DFT results

Within r2SCAN, Cl_i in a-InGaZnO₄ (quench rate 3 K/ps) (at a site where it rests at charge -1 as a chloride ion, with Cl bonded to Ga at 2.47 Å, In at 2.55 Å, Zn at 2.75 Å, Fermi level at the conduction band minimum, against ½Cl2) (remark: a learned potential made the glass; not checked against measurements; one site in one model; includes a lasting rearrangement of the glass) is found to have an E_f (q = -1) of -0.78 eV.